Computed values

Within r2SCAN+rVV10, the rubidium iron zinc arsenide RbFeZnAs₂ [P4₂/mmc, #131] is found to have a V/N of 23.2 Å3/atom.
LiCu3SeS [P21/m] was studied in r²SCAN, where its formation enthalpy equals -0.43 eV per atom.
Within r²SCAN, La2ZnSi3 [P6/mmm] is found to have a ρ of 5.40 g/cm³, a decomposition energy ΔE_d (compound minus competing phases) of -4 meV/atom, an energy of cohesion of 4.65 eV per atom and a total density of states (TDOS) at E_F of 0.27 per eV per atom.
VOF [Cm] was studied in r2SCAN+U, where its V/N equals 11.0 Å3/atom.
Within r2SCANh, the rubidium strontium tungsten oxide Rb₂Sr₂W₂O₉ [P3̄m1, #164] is found to have a calculated band-gap energy of 3.61 eV.
Within DD-r2SCANH, monazite-type calcium sulfate is found to have a calculated band-gap energy of 10.52 eV.
Within r²SCAN, the platinum rhodium oxide PtRh₂O₄ [Pmmn, #59] is found to have a formation enthalpy of -0.70 eV per atom.
cerium phosphate [I4₁/a, #88] was studied in r²SCAN (remark: the magnetic order is undecided), where its largest local moment equals 0.96 Bohr magnetons, its saturation magnetisation μ_0M_s equals 0.16 T and its energy advantage of parallel spin alignment over the best alternative arrangement equals 1 meV per magnetic atom.
Within a study of an altermagnet's splitting in HSE06 (with r2SCAN+U's k-mesh correction), Fe₂O₅P [I4₁md, #109] is found to have a HSE06-calculated average altermagnetic (AM) splitting of opposite-spin bands of 0.297 eV.
RbScO2 [I-42d] was studied in HSE06, where its calculated band-gap energy equals 4.99 eV.
Sr₃La₂Al₂O₁₀ [I4/mmm, #139] was studied in r²SCAN, where its formation enthalpy equals -3.18 eV per atom.
Within r2SCAN+rVV10, CrTeI [Pmma, #51] (remark: the magnetic order is undecided) is found to have a magnetic moment per atom of 0.00 μB/atom.